{"compound": "ordered Ta0.4Nb0.6N", "space_group": "P-6m2", "system": "-1.2% (0001) biaxial strain", "method": "SevenNet-l3i5 (machine-learned potential)", "strain energy per atom [meV/atom]": 7.710, "mean biaxial stress (tension positive) [GPa]": -9.572}
{"compound": "ScInAl2N4", "space_group": "P3m1", "method": "PBE", "hole conductivity effective mass (directional harmonic mean) [m_e]": 0.841}